Computed values

clean W(110) surface, reaction HfCp(NMe2)3 → C11H22HfN3* + H* (by C-H scission; HfCp(NMe2)3 = (cyclopentadienyl)tris(dimethylamido)hafnium) at a full inhibitor layer of CF3COOH (bound by CF3COOH → C2OF3* + O* + ½ H2; 3.4 per nm²), 1.48 nm² cell by r2SCAN+rVV10 → Bader charge of the reacting W atom at the transition state 0.42 e, Bader charge of the reacting C atom at the transition state 0.49 e, Bader charge of the reacting H atom at the transition state -0.19 e